We ran DFT (r2SCAN) on a dilute Y solute in TiAl3-type NbGa3 and found that its enthalpy of solution of Y substituting for Nb is -1.29 eV, its solution energy of Y on the Nb site at saturation is 1.07 eV, its relaxation volume of Y on the Nb site is 12.0 Å^3 and its solute–vacancy binding energy of Y substituting for Nb is -0.22 eV.